DFT results

Calculations on trigonal Sc3Ru2Ir [P-3m1, No. 164] with PBEsol (remark: without LO-TO splitting) yield a highest phonon wavenumber at q = 0 (without LO–TO splitting) of 272 cm-1.

Calculations on tetragonal MgSc2Zn [P4mm, No. 99] with PBEsol (remark: without LO-TO splitting) yield a highest phonon wavenumber at q = 0 (without LO–TO splitting) of 238 cm-1.

Calculations on orthorhombic LaNi2GeN [Cmcm, No. 63] with PET-OMat-S (machine-learned potential) (remark: without LO-TO splitting) yield a highest phonon wavenumber at q = 0 (without LO–TO splitting) of 545 cm-1.

With PBEsol, we obtain for WRu3 [I4/mmm] (remark: without LO-TO splitting) a highest phonon wavenumber at q = 0 (without LO–TO splitting) of 206 cm-1.

With PBEsol, we obtain for rhombohedral Mn2Fe2Co [R3m, No. 160] (remark: without LO-TO splitting) a highest phonon wavenumber at q = 0 (without LO–TO splitting) of 296 cm-1.

Calculations on cubic Y2PdGa [Fm-3m, No. 225] with LDA (remark: without LO-TO splitting) yield a highest phonon wavenumber at q = 0 (without LO–TO splitting) of 162 cm-1.

With PBEsol, we obtain for orthorhombic CuSbSe [Pnma, No. 62] (remark: without LO-TO splitting) a highest phonon wavenumber at q = 0 (without LO–TO splitting) of 216 cm-1.

With PBEsol, we obtain for monoclinic InGa2AsSb2 [Cm, No. 8] (remark: without LO-TO splitting) a highest phonon wavenumber at q = 0 (without LO–TO splitting) of 249 cm-1.

Calculations on rhombohedral In5AsSb4 [R-3m, No. 166] with PBEsol (remark: without LO-TO splitting) yield a highest phonon wavenumber at q = 0 (without LO–TO splitting) of 122 cm-1.

Calculations on rhombohedral Pd2NiAu [R-3m, No. 166] with EAM (force field) (remark: without LO-TO splitting) yield a highest phonon wavenumber at q = 0 (without LO–TO splitting) of 235 cm-1.

Calculations on Cs3F2Cl [P-3m1] with PBEsol (remark: without LO-TO splitting) yield a highest phonon wavenumber at q = 0 (without LO–TO splitting) of 202 cm-1.

With SevenNet-l3i5 (machine-learned potential), we obtain for monoclinic Nb2RuTe4 [C2/m, No. 12] (remark: without LO-TO splitting) a highest phonon wavenumber at q = 0 (without LO–TO splitting) of 201 cm-1.